rVV10 run on triclinic MnTa2F12 (P-1) finished: net spin moment = 0.33 μB per atom
HISS run on MnGa2O4 (C2/m), (010) surface, 4.5 Å film (remark: not the ground state) finished: net spin moment = 0.71 μB per atom
v2-sregTM run on tetragonal CrRh (P4/mmm), (110) surface plane, film thickness 5.5 Å finished: net spin moment = 1.65 μB per atom
HSE run on monoclinic Pd2Ni3 (Pm) finished: net spin moment = 0.77 μB per atom